Calculated properties

TASK gives H interstitial (H_i) near the interface, o-Hf0.5Zr0.5O2(100) on a-Al2O3 (3.6 Å from interface 1 in a-Al2O3, bonded to 1 O for q = +1 and to 2 Al for q = -1) (remark: one site in one model; a metastable level in HSE06; the same calculation in HSE06 missed its lab check) an E(0/-1) − Ev, orthorhombic Hf0.5Zr0.5O2 of 1.61 eV. TASK gives interstitial O near the interface of orthorhombic Hf0.5Zr0.5O2(100) on amorphous SiO2 (5.6 Å into the orthorhombic Hf0.5Zr0.5O2 from interface 2, bonded to 2 Hf + 1 O at charge 0, bonded to 2 Hf + 1 Zr at charge -2) (remark: one site in one model; the same calculation in HSE06 missed its lab check) an E(0/-2) − Ev, orthorhombic Hf0.5Zr0.5O2 of 1.56 eV.